DFT results

Compound, System, Method, Remark, Result
isolated slab with 6 metal-atom layers built from bulk ferroelectric Pca21 HfO2 in the (001) orientation, "polar axis c, with 2 HF taken up on each face per 26 Å² cell, faces named by its polarization as cut", HSE06 on r2SCAN+rVV10 geometries, "not checked against measurements; the film left that phase as it relaxed, and what it became depends on the search; rough, as the bare film leaves this phase", "energy change from the bare film (per HF taken up, negative if favorable) -1.990 eV"
isolated slab with 6 metal-atom layers built from bulk ferroelectric Pca21 ZrO2 in the (001) orientation, "polar axis c, with 1 × (OH⁻ added on the positive face and H⁺ added on the negative face) per 27 Å² cell", HSE06 on r2SCAN+rVV10 geometries, "not checked against measurements; rough, as the bare film leaves this phase", "energy change from the bare film (per pair of charges put on the faces, taking up H2O, negative if favorable) -0.935 eV"
a free-standing (001) film of 8 cation layers cut from polar orthorhombic (Pca21) Hf0.5Zr0.5O2, "polar axis c, Hf and Zr in alternate planes, with 1 × (OH⁻ added on the positive face and H⁺ added on the negative face) per 26 Å² cell", HSE06 on r2SCAN+rVV10 geometries, "not checked against measurements; rough, as the bare film leaves this phase", "energy change from the bare film (per pair of charges put on the faces, taking up H2O, negative if favorable) -0.811 eV"